Formula	Space group	Functional	Energy above hull (E_hull) [meV atom⁻¹]	Cohesive energy (E_coh) [eV per atom]	Volumetric mass density [g cm⁻³]	Heat of formation with spin-orbit effects included [eV per atom]
Ca4BiO(PO4)3	P2_1/m	r2SCAN	1	5.65	4.16	-2.880